crystal; symmetry; method; remark; enthalpy of mixing ΔH_mix from the P6/mmm end members WO3 and WS3 [meV per atom]
W3S8O; Cmmm; r²SCAN+SOC; doubtful: the cell and its end members may not have kept one structure; 188.0